Relaxed structures from a DFT study of interstitial As in BiSbTe3 (P2/m)

They can include metastable forms and reference structures, such as a clean host or a free molecule. Learned potentials proposed many of the starting structures, and made any amorphous part.

A periodic cell (AsBi20Sb20Te60, charge -1), relaxed in r2SCAN+rVV10:
101
Lattice="10.0357 4.3389 -10.3972 -2.5098 13.0166 10.3928 12.5419 4.3389 10.384" pbc="T T T"
Te 7.597 4.338 -6.727
Te 11.231 6.502 -6.66
Te 6.348 6.521 -3.755
Te 13.873 6.52 -3.764
Te 9.965 4.352 -3.691
Te 9.954 8.7 -3.717
Bi 12.562 8.74 -2.124
Bi 5.035 4.342 -2.027
Sb 8.766 6.491 -1.981
Sb 8.787 10.852 -2.026
Sb 16.253 6.544 -1.936
Te 3.681 2.162 -0.092
Te 11.36 6.638 -0.091
Te 11.336 10.933 -0.08
Te 7.549 4.319 -0.006
Te 3.777 6.513 0.001
Te 7.545 8.708 -0.032
Te 15.05 8.755 -0.021
Te 7.549 13.021 0.006
Bi 10.152 4.512 1.905
Sb 13.781 15.125 1.939
Bi 2.544 4.327 2.037
Sb 6.317 6.493 1.961
Sb 13.881 6.567 1.974
Bi 2.512 8.672 2.045
Bi 17.566 8.69 1.997
Bi 10.057 8.806 1.958
Sb 6.29 10.844 1.984
Sb 13.824 10.872 1.979
Sb 21.352 10.869 1.965
Bi 10.029 13.049 2.003
Bi 17.564 12.976 1.99
Sb 6.269 15.188 1.968
Bi 9.951 17.341 1.97
Te 8.784 6.668 3.626
Te 5.167 4.289 3.659
Te 1.201 6.489 3.743
Te 16.274 6.525 3.736
Te 5.108 8.662 3.669
Te 12.62 8.702 3.66
Te 16.246 10.837 3.732
Te 8.728 10.884 3.736
Te 5.091 13.012 3.673
Te 12.605 13.021 3.688
Te 20.137 12.995 3.662
Te 16.273 15.059 3.717
Te 8.695 15.19 3.732
Te 12.435 17.306 3.652
Te 11.329 6.482 6.556
Te 3.863 6.597 6.592
Te 3.87 10.894 6.585
Te 11.381 10.877 6.628
Te 3.838 15.208 6.627
Te 18.878 15.201 6.624
Te -0.066 8.715 6.672
Te 7.479 8.671 6.669
Te 14.99 8.705 6.694
Te 7.494 13.035 6.694
Te 14.981 13.048 6.715
Te 11.369 15.203 6.666
Te 7.332 4.456 6.811
Te 14.955 17.359 6.796
Bi 10.048 4.384 8.325
Bi 2.529 8.724 8.296
Bi 10.057 8.674 8.307
Bi 2.512 13.023 8.319
Bi 17.579 13.022 8.343
Sb 13.799 6.516 8.383
Sb -1.243 10.823 8.415
Sb 6.291 10.845 8.359
Sb 13.792 10.856 8.398
Bi 10.054 13.013 8.38
Sb 6.257 15.173 8.402
Bi 10.028 17.371 8.358
Bi 17.591 17.358 8.386
Sb 6.222 6.57 8.45
Sb 13.781 15.195 8.456
Te 12.489 4.341 10.334
Te 8.798 6.497 10.34
Te 8.819 10.781 10.323
Te 5.017 12.979 10.318
Te 12.558 8.683 10.388
Te 4.996 8.751 10.418
Te 1.31 10.866 10.414
Te 12.54 12.998 10.417
Te 8.768 15.181 10.398
Te 16.318 15.184 10.4
Te 12.534 17.354 10.401
Te 16.298 19.532 10.376
Sb 11.301 10.85 12.373
Bi 7.453 12.924 12.405
Sb 3.73 14.998 12.401
Sb 11.302 15.18 12.38
Bi 15.049 17.354 12.402
Te 10.184 17.434 13.992
Te 10.056 13.012 14.064
As 5.591 14.101 14.135
Te 13.738 15.18 14.131
Te 6.703 16.286 14.776
Te 8.94 15.157 17.085
Te 12.457 17.363 17.074

A periodic cell (AsBi10Sb10Te30, charge -1), relaxed in r2SCAN+rVV10:
51
Lattice="-7.5259 8.6777 0.0044 5.0161 4.3389 10.3884 2.5098 8.6777 -10.3928" pbc="T T T"
Bi -2.562 12.921 -8.464
Sb 1.297 11 -8.295
Te -3.786 15.054 -6.767
Te 0.117 8.687 -6.69
Te -0.061 13.074 -6.728
Te -3.224 18.329 -5.983
Te -1.225 6.522 -3.802
Te -1.218 10.863 -3.763
Te -1.222 15.194 -3.793
Te 2.377 13.014 -3.657
Te -5.115 13.074 -3.701
Te 2.247 8.645 -3.589
Bi -2.498 13.039 -2.066
Bi -2.527 17.305 -2.054
Sb 1.156 6.458 -1.951
Bi -2.51 8.679 -2.045
Sb -6.286 10.868 -1.985
Bi 5.046 13.022 -2.04
Sb 1.207 10.861 -1.918
Sb 1.285 15.218 -1.935
Te 3.768 6.589 -0.069
Te 3.769 10.875 -0.051
Te 3.727 15.163 -0.103
Te 0 0.05 0.011
Te -0.02 4.259 -0.028
Te -3.628 6.387 -0.037
Te -0.016 8.666 0.018
Te -3.768 10.854 -0.014
Te -0.021 13.042 0.026
Te -0.061 17.368 -0.041
Bi -4.9 8.528 1.837
Sb -1.183 6.505 1.945
Bi 2.464 4.39 2.039
Bi 2.521 8.756 2.003
Sb -1.22 10.883 1.964
Sb 6.298 10.883 1.959
Bi 2.551 13.045 2.007
Sb -1.271 15.206 1.962
Te -2.327 8.595 3.578
Te 1.28 6.608 3.747
Te 5.103 8.692 3.665
Te 1.217 10.88 3.744
Te -2.444 12.99 3.674
Te 1.194 15.165 3.732
As 0.691 3.189 3.85
Te 3.835 6.474 6.577
Te -0.122 8.683 6.707
Te -3.579 10.911 6.695
Te -0.08 13.032 6.708
Bi 2.523 8.658 8.253
Sb -1.259 10.918 8.466

A periodic cell (AsBi20Sb20Te60, charge -1), relaxed in r2SCAN+rVV10:
101
Lattice="10.0357 4.3389 -10.3972 -2.5098 13.0166 10.3928 12.5419 4.3389 10.384" pbc="T T T"
Te 7.698 4.377 -6.7
As 10.612 7.527 -6.626
Te 11.825 5.38 -6.031
Te 14.022 6.449 -3.664
Te 6.363 6.487 -3.73
Te 9.938 8.628 -3.583
Te 9.892 4.251 -3.532
Bi 5.008 4.321 -2.026
Bi 12.613 8.647 -2.031
Sb 8.736 6.475 -1.887
Sb 16.365 6.522 -1.937
Sb 8.775 10.813 -1.939
Te 3.775 6.531 -0.061
Te 11.37 14.989 -0.111
Te 3.75 2.127 0.006
Te 11.313 6.458 0.018
Te 7.492 8.648 0.048
Te 15.11 8.632 0.005
Te 11.339 10.745 -0.049
Te 7.526 13.001 0.015
Te 7.486 4.266 0.058
Bi 17.493 12.98 1.928
Bi 10.151 17.106 1.87
Bi 10.028 4.288 2.028
Bi 2.419 4.377 2.027
Sb 6.243 6.445 2.024
Sb 13.848 6.479 1.989
Bi 10.02 8.611 2.012
Bi 2.511 8.722 1.965
Bi 17.642 8.665 2.037
Sb 6.282 10.827 2.002
Sb 13.829 10.789 1.988
Sb 21.309 10.979 2.008
Bi 10.053 12.861 1.989
Sb 13.877 15.076 1.955
Sb 6.328 15.181 1.966
Te 19.995 13.07 3.601
Te 12.701 17.152 3.611
Te 5.022 4.221 3.684
Te 16.29 6.498 3.748
Te 1.183 6.612 3.673
Te 5.054 8.637 3.681
Te 12.617 8.625 3.677
Te 8.709 10.764 3.75
Te 16.261 10.815 3.732
Te 12.621 12.916 3.675
Te 5.111 13.013 3.697
Te 8.82 14.993 3.667
Te 16.269 15.108 3.723
Te 8.697 6.443 3.75
Te 3.835 6.386 6.543
Te 11.374 6.481 6.617
Te 3.812 10.831 6.589
Te 11.358 10.84 6.604
Te 11.359 15.181 6.623
Te 18.916 15.184 6.64
Te 7.516 4.281 6.695
Te -0.108 8.623 6.706
Te 7.449 8.638 6.655
Te 14.994 8.675 6.684
Te 7.431 13.02 6.711
Te 14.998 13.04 6.651
Te 3.829 15.16 6.67
Te 15.013 17.36 6.685
Bi 2.542 8.563 8.217
Bi 10.082 4.301 8.336
Bi 10.037 8.652 8.316
Sb 6.233 10.797 8.349
Bi 10.032 12.992 8.318
Bi 17.55 12.991 8.341
Sb 13.818 15.198 8.334
Bi 17.6 17.337 8.318
Sb 6.31 6.467 8.388
Sb 13.791 6.496 8.402
Sb -1.246 10.822 8.418
Sb 13.795 10.848 8.366
Bi 2.497 12.971 8.374
Bi 10.071 17.317 8.415
Sb 6.202 15.138 8.486
Te 8.722 6.48 10.276
Te 5.001 8.572 10.279
Te 12.53 8.711 10.297
Te 8.764 10.824 10.339
Te 12.54 13.016 10.349
Te 16.331 15.207 10.346
Te 4.991 12.892 10.418
Te -2.468 13.022 10.406
Te 8.782 15.139 10.4
Te 12.576 17.329 10.399
Te 16.409 19.51 10.444
Sb 11.28 10.911 12.296
Bi 7.506 12.975 12.4
Sb 3.758 15.101 12.384
Sb 11.311 15.183 12.363
Bi 15.088 17.357 12.42
Te 10.097 12.999 14.044
Te 6.204 15.123 14.134
Te 13.743 15.175 14.123
Te 10.114 17.317 14.072
Te 8.881 15.166 17.002
Te 12.479 17.349 17.102

A periodic cell (AsBi10Sb10Te30, charge +1), relaxed in r2SCAN+rVV10 with forces of up to 0.13 eV/Å left:
51
Lattice="-7.5259 8.6777 0.0044 5.0161 4.3389 10.3884 2.5098 8.6777 -10.3928" pbc="T T T"
Te 2.517 8.686 -10.356
Sb 1.283 10.819 -8.357
Bi -2.487 13.021 -8.365
Te 0.092 8.647 -6.702
Te 0.117 12.99 -6.694
Te 3.735 10.819 -6.613
Te -3.772 15.168 -6.618
Te -1.156 6.492 -3.796
Te -1.175 10.789 -3.803
Te -1.181 15.15 -3.791
Te 2.469 8.654 -3.721
Te -5.112 12.956 -3.673
Te 2.451 12.983 -3.686
Bi -2.481 8.625 -2.067
Bi -2.483 12.933 -2.091
Sb 1.3 6.482 -1.996
Sb 1.282 10.776 -2.018
Bi 5.054 13 -2.011
Sb 1.193 15.048 -1.98
Bi -2.474 17.299 -2.031
Sb -6.315 10.943 -1.915
Te 0.038 13.026 -0.068
Te 0.013 4.35 0.023
Te -3.723 6.487 0.011
Te 0.03 8.589 -0.039
Te -3.724 10.822 -0.002
Te 3.792 10.811 -0.011
Te -3.722 15.118 -0.038
Te 3.798 15.191 0.001
Te 0.025 17.317 0.011
Sb -1.228 10.68 1.757
Bi 2.54 8.522 1.93
Bi 2.566 13.087 1.919
Bi 2.439 4.306 2.033
Sb -1.226 6.381 1.959
Sb 6.301 10.845 1.999
Bi -5.002 8.65 2.052
Sb -1.16 15.22 2.071
Te -2.342 8.677 3.626
Te 1.311 10.797 3.644
Te -2.364 12.939 3.619
Te 5.112 8.646 3.678
Te 1.195 6.494 3.763
Te 1.263 15.168 3.77
As -0.939 10.913 5.141
Te 3.878 6.458 6.615
Te -0.04 8.743 6.747
Te -3.651 10.842 6.697
Te -0.129 13.059 6.778
Bi 2.606 8.667 8.289
Sb -1.281 10.872 8.646

A periodic cell (AsBi10Sb10Te30, atomic moments summing to 0.5 μB), relaxed in r2SCAN+rVV10 with forces of up to 0.11 eV/Å left:
51
Lattice="-7.5259 8.6777 0.0044 5.0161 4.3389 10.3884 2.5098 8.6777 -10.3928" pbc="T T T"
Sb 1.347 10.83 -8.476
Bi -2.486 13.02 -8.295
Te 0.22 13.092 -6.826
Te 0.152 8.673 -6.742
Te 3.715 10.82 -6.612
Te -3.769 15.172 -6.563
As -1.907 9.38 -4.559
Te -0.75 11.559 -3.912
Te -1.256 6.388 -3.701
Te 2.413 8.704 -3.677
Te -5.067 12.992 -3.677
Te 2.572 13.102 -3.66
Te -1.207 15.228 -3.716
Sb 1.247 6.509 -1.966
Bi -2.627 8.541 -1.995
Sb -6.276 10.819 -1.968
Bi 5.106 12.989 -1.991
Sb 1.274 15.172 -1.969
Bi -2.512 17.335 -1.988
Sb 1.397 10.895 -1.923
Bi -2.532 13.07 -1.943
Te 0.045 8.738 -0.116
Te 0.039 4.317 -0.033
Te 3.725 6.504 0.009
Te -7.456 8.648 0.028
Te -3.737 10.81 0.01
Te 0.003 13.02 0.042
Te -3.824 6.37 0.077
Te 3.837 10.839 0.053
Te 3.751 15.123 0.054
Te -0.025 17.271 0.073
Sb -1.187 6.567 1.895
Sb 6.358 10.803 2.004
Sb -1.23 10.854 2.014
Bi 2.501 12.991 2.027
Sb -1.245 15.195 1.991
Bi 2.511 4.314 2.054
Bi -5.001 8.664 2.076
Bi 2.486 8.686 2.061
Te 1.214 6.496 3.75
Te -2.378 8.607 3.682
Te 5.106 8.683 3.706
Te -2.437 12.94 3.705
Te 1.211 10.806 3.792
Te 1.152 15.085 3.811
Te 3.842 6.477 6.638
Te -3.73 10.796 6.641
Te -0.077 8.661 6.711
Te -0.203 12.884 6.784
Bi 2.515 8.567 8.406
Sb -1.328 10.724 8.42

A periodic cell (AsBi10Sb10Te30, atomic moments summing to 0.6 μB), relaxed in r2SCAN+rVV10:
51
Lattice="-7.5259 8.6777 0.0044 5.0161 4.3389 10.3884 2.5098 8.6777 -10.3928" pbc="T T T"
Sb 1.266 10.846 -8.429
Bi -2.495 13.031 -8.299
Te 0.109 8.719 -6.695
Te 0.138 13.042 -6.708
Te 3.698 10.839 -6.643
Te -3.8 15.251 -6.597
Te -1.174 6.558 -3.753
Te -1.188 10.855 -3.754
Te 2.441 8.735 -3.675
Te -5.075 13.038 -3.683
Te -1.232 15.155 -3.725
Te 2.364 13.131 -3.601
Sb 1.267 6.513 -1.984
Bi -2.48 8.699 -2.026
Sb -6.256 10.87 -1.954
Bi -2.487 12.98 -2.014
Bi 4.979 13.172 -2
Bi -2.548 17.294 -1.955
Sb 1.252 10.868 -1.947
Sb 1.217 15.25 -1.937
Te 0.084 4.332 -0.014
Te -3.734 6.544 0.046
Te -7.506 8.683 -0.015
Te 0.041 8.698 -0.023
Te -3.736 10.859 0.034
Te 3.786 10.899 -0.008
Te 0.029 13.054 0.006
Te -3.739 15.165 0.032
Te 3.725 15.309 0.046
Te 0 17.41 0.058
Sb -1.184 10.866 1.944
Bi 2.531 4.357 2.038
Sb -1.194 6.488 1.953
Bi -5.025 8.673 2.013
Bi 2.545 8.726 2.028
Sb 6.323 10.9 1.998
Bi 2.52 13.053 2.045
Sb -1.168 15.258 2.004
Te -2.33 8.617 3.596
Te 1.236 6.541 3.749
Te 5.143 8.691 3.696
Te -2.354 13.004 3.681
Te 1.241 10.861 3.76
Te 1.231 15.2 3.808
As 2.98 3.679 5.779
Te -3.342 10.187 6.423
Te 3.842 6.665 6.704
Te 0.032 8.681 6.743
Te -0.079 13.017 6.706
Bi 2.578 8.777 8.441
Sb -1.158 10.836 8.426

A periodic cell (AsBi20Sb20Te60, charge +3), relaxed in r2SCAN+rVV10:
101
Lattice="10.0357 4.3389 -10.3972 -2.5098 13.0166 10.3928 12.5419 4.3389 10.384" pbc="T T T"
Te 10.01 4.377 -10.327
Te 7.575 4.335 -6.661
Te 11.213 6.52 -6.598
Te 6.315 6.501 -3.761
Te 13.865 6.575 -3.774
Te 9.944 4.358 -3.725
Te 9.942 8.711 -3.667
Bi 5.001 4.316 -2.053
Sb 16.318 6.567 -2.06
Sb 8.748 6.504 -1.998
Bi 12.518 8.709 -2.01
Sb 8.689 10.779 -1.928
Te 3.743 2.153 0.004
Te 7.508 4.336 -0.004
Te 3.744 6.486 0.001
Te 11.272 6.506 -0.028
Te 7.51 8.677 -0.024
Te 15.045 8.691 0.026
Te 11.283 10.866 0.027
Te 7.505 13.011 0.057
Te 11.288 15.194 0.058
Sb 13.873 6.605 1.906
Bi 2.521 4.307 2.025
Bi 9.968 4.336 1.988
Sb 6.268 6.47 2.002
Bi 2.475 8.6 2.002
Bi 10.036 8.669 2.008
Bi 17.555 8.712 2.038
Sb 13.804 10.872 1.998
Sb 6.264 15.18 2.045
Sb 6.238 10.804 2.06
Sb 21.325 10.834 2.07
Bi 10.01 12.998 2.093
Bi 17.567 13.075 2.086
Sb 13.799 15.198 2.066
Bi 10.017 17.362 2.09
Te 5.082 4.334 3.696
Te 1.181 6.475 3.733
Te 8.71 6.491 3.733
Te 16.242 6.526 3.713
Te 5.044 8.638 3.69
Te 12.62 8.661 3.66
Te 5.039 12.991 3.697
Te 12.607 13.013 3.721
Te 20.146 13.047 3.687
Te 12.612 17.362 3.718
Te 8.69 10.802 3.77
Te 16.241 10.872 3.755
Te 8.701 15.181 3.794
Te 16.241 15.234 3.757
Te 11.335 6.53 6.648
Te 11.345 10.852 6.593
Te 3.8 15.169 6.629
Te 11.34 15.213 6.589
Te 7.482 4.389 6.716
Te 3.806 6.549 6.662
Te 14.978 8.648 6.671
Te 7.449 8.698 6.7
Te 3.819 10.855 6.661
Te 7.436 13.028 6.663
Te 14.983 13.015 6.662
Te 18.855 15.183 6.662
Te 15.006 17.396 6.693
Te -0.122 8.76 6.827
Sb 13.787 10.846 8.317
Bi 10.031 13.031 8.3
Bi 17.551 12.987 8.348
Sb 6.234 15.199 8.323
Sb 13.78 15.199 8.32
Bi 10.031 17.4 8.293
Sb 13.772 6.49 8.364
Sb 6.25 6.569 8.379
Bi 2.588 8.708 8.439
Bi 10.024 8.733 8.358
Sb 6.267 10.878 8.391
Bi 2.518 12.999 8.39
Bi 17.521 17.265 8.446
Bi 10.021 4.478 8.461
Sb -1.291 10.832 8.728
Te 12.558 12.985 10.311
Te 8.752 15.199 10.321
Te 12.542 17.375 10.325
Te 8.765 6.551 10.381
Te 5.018 8.691 10.389
Te 12.531 8.682 10.414
Te 8.777 10.875 10.38
Te 5.003 13.028 10.402
Te 16.279 15.167 10.37
Te 16.304 19.545 10.406
Sb 11.31 15.214 12.032
Sb 11.398 10.729 12.247
Bi 7.42 13.094 12.357
Sb 3.742 15.19 12.371
Bi 15.046 17.417 12.351
Te 10.091 13.053 13.972
Te 13.67 15.181 14.021
Te 10.125 17.273 13.963
Te 6.172 15.205 14.128
As 11.09 15.025 15.533
Te 8.842 15.193 17.179
Te 12.467 17.367 17.164

A periodic cell (AsBi10Sb10Te30, charge +3), relaxed in r2SCAN+rVV10 with forces of up to 0.15 eV/Å left:
51
Lattice="-7.5259 8.6777 0.0044 5.0161 4.3389 10.3884 2.5098 8.6777 -10.3928" pbc="T T T"
Sb 1.237 10.774 -8.658
Bi -2.573 12.96 -8.342
Te 0.099 12.896 -6.779
Te 0.055 8.741 -6.718
Te 3.674 10.805 -6.742
Te -3.744 15.167 -6.553
As 1.378 10.883 -5.087
Te -1.236 6.492 -3.722
Te -1.262 15.192 -3.716
Te -1.127 10.894 -3.56
Te -5.125 13.052 -3.639
Te 2.405 8.802 -3.506
Te 2.448 12.936 -3.538
Sb -6.25 10.804 -1.98
Bi 5.155 12.957 -1.968
Bi -2.431 17.42 -1.978
Sb 1.12 6.396 -1.926
Bi -2.502 8.625 -1.938
Bi -2.592 13.074 -1.917
Sb 1.099 15.242 -1.948
Sb 1.25 10.904 -1.574
Te 0.013 4.348 -0.014
Te -3.717 6.483 0.029
Te 3.713 15.152 -0.009
Te 0.01 17.349 0.009
Te 3.734 6.542 0.076
Te -0.006 8.657 0.126
Te -3.763 10.843 0.062
Te 3.829 10.863 0.115
Te -0.069 13.079 0.128
Bi 2.531 4.424 2.024
Bi -4.935 8.581 2.014
Sb -1.145 6.569 2.069
Bi 2.504 8.74 2.14
Sb -1.278 10.866 2.096
Bi 2.378 13.041 2.063
Sb -1.291 15.227 2.121
Sb 6.356 10.878 2.175
Te 1.242 6.513 3.84
Te -2.409 8.628 3.752
Te 5.12 8.738 3.801
Te 1.191 10.878 3.845
Te -2.454 13.024 3.774
Te 1.187 15.205 3.833
Te 3.825 6.465 6.65
Te -3.673 10.836 6.647
Te -0.117 8.615 6.718
Te -0.039 13.027 6.714
Bi 2.5 8.595 8.347
Sb -1.197 10.826 8.382
Te -2.449 12.948 10.374

A periodic cell (AsBi20Sb20Te60, charge +3), relaxed in r2SCAN+rVV10:
101
Lattice="10.0357 4.3389 -10.3972 -2.5098 13.0166 10.3928 12.5419 4.3389 10.384" pbc="T T T"
Te 7.583 4.345 -6.804
Te 11.2 6.496 -6.808
As 8.929 6.537 -5.152
Te 13.873 6.49 -3.752
Te 9.92 4.425 -3.584
Te 6.374 6.506 -3.649
Te 9.943 8.622 -3.609
Bi 4.997 4.265 -1.982
Sb 16.307 6.506 -2.012
Bi 12.591 8.607 -1.996
Sb 8.666 10.931 -1.91
Sb 8.728 6.484 -1.65
Te 3.739 2.143 -0.032
Te 3.765 6.521 -0.001
Te 15.034 8.663 -0.024
Te 11.268 10.815 -0.007
Te 7.511 13.003 -0.039
Te 15.024 13.003 -0.022
Te 11.274 15.14 -0.01
Te 7.497 4.312 0.051
Te 11.287 6.493 0.055
Te 7.484 8.707 0.061
Sb 21.329 10.867 1.649
Bi 2.52 4.43 1.92
Bi 17.473 12.993 1.944
Bi 10.02 17.223 1.926
Sb 6.263 6.492 2.047
Bi 2.488 8.702 2.023
Bi 17.507 8.704 1.969
Sb 13.782 10.816 1.974
Bi 10.01 12.96 2.004
Sb 13.788 15.112 2.007
Sb 6.295 15.194 1.969
Bi 10.009 4.292 2.085
Sb 13.806 6.494 2.051
Bi 10.012 8.664 2.077
Sb 6.254 10.847 2.055
Te 20.156 12.938 3.542
Te 5.032 4.301 3.68
Te 1.184 6.507 3.706
Te 16.247 6.525 3.74
Te 5.056 8.675 3.709
Te 12.61 8.667 3.708
Te 16.224 10.84 3.712
Te 12.587 12.987 3.674
Te 5.074 13.054 3.692
Te 16.239 15.146 3.715
Te 8.709 15.154 3.721
Te 12.562 17.298 3.663
Te 8.699 6.482 3.785
Te 8.691 10.843 3.777
Te 3.796 6.46 6.618
Te 11.343 6.517 6.574
Te 3.8 10.818 6.62
Te 11.35 10.894 6.602
Te 11.329 15.204 6.639
Te 18.863 15.21 6.634
Te 7.434 4.337 6.653
Te -0.1 8.636 6.688
Te 7.431 8.676 6.653
Te 15.006 8.7 6.671
Te 7.421 13.025 6.716
Te 14.999 13.05 6.679
Te 3.803 15.156 6.659
Te 14.965 17.359 6.676
Bi 10.03 4.333 8.281
Sb 6.235 6.496 8.314
Sb 13.782 6.516 8.319
Bi 2.481 8.619 8.301
Bi 10.032 8.697 8.275
Sb -1.283 10.847 8.315
Sb 13.803 10.889 8.313
Bi 2.48 12.974 8.334
Bi 17.529 17.385 8.343
Sb 6.234 10.809 8.373
Bi 10.007 13.025 8.366
Bi 17.564 13.099 8.375
Sb 13.77 15.214 8.368
Bi 10.103 17.365 8.401
Sb 6.154 15.056 8.479
Te 8.753 6.502 10.312
Te 12.535 8.685 10.308
Te 8.76 10.83 10.347
Te 4.997 13.001 10.348
Te 12.535 13.015 10.386
Te 8.768 15.186 10.402
Te 16.292 15.201 10.362
Te 12.537 17.354 10.371
Te 16.307 19.539 10.366
Sb 11.341 10.899 12.302
Bi 7.525 12.986 12.386
Sb 3.724 15.128 12.44
Sb 11.29 15.181 12.365
Bi 15.051 17.38 12.434
Te 10.102 12.979 14.039
Te 13.727 15.191 14.127
Te 10.1 17.329 14.096
Te 6.175 15.117 14.151
Te 8.83 15.173 16.972
Te 12.466 17.351 17.037
Te 10.038 17.314 20.696

A periodic cell (AsBi10Sb10Te30, charge +3), relaxed in r2SCAN+rVV10:
51
Lattice="-7.5259 8.6777 0.0044 5.0161 4.3389 10.3884 2.5098 8.6777 -10.3928" pbc="T T T"
Sb 1.261 10.806 -8.412
Bi -2.379 13.165 -8.428
Te 0.117 8.598 -6.707
Te 0.109 12.974 -6.687
Te 3.69 10.82 -6.593
Te -3.751 15.168 -6.57
As -3.82 10.88 -4.52
Te -1.178 15.069 -3.799
Te -1.267 6.512 -3.711
Te 2.375 8.641 -3.674
Te -1.128 10.804 -3.656
Te 2.464 12.957 -3.67
Te -5.166 13.095 -3.567
Bi -2.492 17.199 -2.169
Bi 5.072 12.987 -2.016
Sb 1.264 15.074 -1.992
Sb 1.051 6.641 -1.904
Bi -2.477 8.669 -1.896
Sb 1.432 10.843 -1.873
Bi -2.458 13.044 -1.909
Sb -6.383 10.87 -1.791
Te 0.016 17.309 -0.063
Te -0.041 4.328 0.026
Te -3.755 6.51 0.009
Te 3.691 6.502 -0.005
Te 0.015 8.689 0.046
Te 3.868 10.696 0
Te 0.027 12.944 0.015
Te 3.756 15.131 0.008
Te 0.012 21.632 0.038
Te -3.759 10.858 0.067
Bi 2.642 12.746 1.875
Sb -1.536 15.129 1.936
Bi 2.401 4.308 2.069
Sb -1.24 6.545 2.108
Bi -5.013 8.715 2.087
Sb 6.382 10.819 2.078
Sb -1.267 10.874 2.087
Bi 2.476 8.663 2.167
Te 1.228 15.086 3.303
Te 5.12 8.605 3.738
Te -2.466 12.997 3.741
Te 1.197 6.482 3.848
Te -2.42 8.66 3.769
Te 1.211 10.838 3.821
Te -3.72 10.791 6.627
Te 3.826 6.485 6.692
Te -0.133 8.605 6.727
Te -0.073 13.03 6.76
Bi 2.464 8.629 8.375
Sb -1.394 10.604 8.488

A periodic cell (AsBi10Sb10Te30, charge +2, atomic moments summing to 0.6 μB), relaxed in r2SCAN+rVV10:
51
Lattice="-7.5259 8.6777 0.0044 5.0161 4.3389 10.3884 2.5098 8.6777 -10.3928" pbc="T T T"
Sb 1.238 10.835 -8.504
Bi -2.401 13.021 -8.396
Te 0.071 8.674 -6.761
Te 3.707 10.733 -6.8
Te -3.831 15.218 -6.758
Te 0.15 13.019 -6.746
As -2.526 17.221 -5.249
Te -1.158 6.511 -3.86
Te -1.22 10.892 -3.848
Te -5.137 13.034 -3.766
Te 2.379 13.015 -3.775
Te -1.196 15.286 -3.708
Te 2.51 8.718 -3.624
Bi -2.449 8.665 -2.151
Bi 4.965 12.979 -2.18
Sb -6.311 10.814 -2.08
Bi -2.599 13.007 -2.109
Sb 1.221 6.48 -2.02
Sb 1.16 10.916 -2.044
Sb 1.351 15.225 -1.967
Bi -2.481 17.42 -1.762
Te 0.022 4.319 -0.088
Te -3.698 6.457 -0.132
Te 0.001 8.68 -0.068
Te -3.751 10.872 -0.107
Te 3.772 15.177 -0.079
Te 3.709 10.91 -0.008
Te -0.019 13.036 -0.044
Te -3.776 15.161 -0.011
Te 0.09 17.335 -0.014
Bi -5.031 8.616 1.642
Sb -1.172 6.477 1.901
Sb -1.216 10.901 1.905
Sb 6.153 10.905 1.89
Bi 2.567 4.342 1.985
Bi 2.44 8.694 2.016
Bi 2.43 13.06 2.035
Sb -1.215 15.235 1.96
Te -2.502 8.627 3.502
Te 5.092 8.711 3.616
Te -2.395 13 3.642
Te 1.216 6.479 3.716
Te 1.158 10.852 3.732
Te 1.231 15.261 3.732
Te 3.804 6.442 6.512
Te -0.061 8.685 6.632
Te -3.689 10.772 6.608
Te -0.078 12.999 6.629
Bi 2.593 8.643 8.215
Sb -1.172 10.82 8.335
Te 4.937 4.358 10.271

A periodic cell (AsBi10Sb10Te30, charge +2, atomic moments summing to 0.6 μB), relaxed in r2SCAN+rVV10:
51
Lattice="-7.5259 8.6777 0.0044 5.0161 4.3389 10.3884 2.5098 8.6777 -10.3928" pbc="T T T"
Te 2.489 8.68 -10.295
Bi -2.554 12.983 -8.487
Sb 1.334 10.74 -8.379
Te 0.068 8.662 -6.683
Te 0.032 13.047 -6.727
Te 3.718 10.836 -6.562
Te -3.823 15.16 -6.585
As -2.134 13.732 -4.901
Te -0.887 15.756 -3.882
Te -1.214 6.518 -3.741
Te 2.401 8.693 -3.662
Te -1.231 10.851 -3.701
Te 2.403 13.046 -3.655
Te -5.198 12.981 -3.574
Bi -2.552 8.627 -2.004
Sb -6.38 10.765 -1.955
Sb 1.178 10.847 -2.017
Bi 5.034 13.015 -2.011
Sb 1.18 6.499 -1.935
Bi -2.662 12.965 -1.885
Sb 1.353 15.167 -1.878
Bi -2.621 17.398 -1.924
Te 0.014 4.342 0.043
Te -3.764 6.535 0.025
Te 3.727 6.512 0.049
Te -0.018 8.686 0.031
Te -3.787 10.844 0.025
Te 0.016 13.081 -0.039
Te 3.782 15.19 0.035
Te -0.048 17.391 0.009
Te 3.728 10.874 0.07
Sb -1.22 6.54 1.942
Sb 6.094 10.803 1.935
Sb -1.215 10.929 1.96
Sb -1.287 15.208 2.009
Bi 2.468 4.37 2.116
Bi -4.961 8.714 2.136
Bi 2.417 8.68 2.128
Bi 2.438 13.08 2.122
Te -2.317 8.777 3.643
Te 5.056 8.655 3.714
Te -2.415 13.019 3.709
Te 1.156 6.51 3.832
Te 1.18 10.892 3.807
Te 1.17 15.24 3.786
Te 3.791 6.496 6.636
Te -0.023 8.744 6.748
Te -3.752 10.866 6.692
Te -0.116 13.047 6.708
Bi 2.56 8.685 8.399
Sb -1.264 10.822 8.383
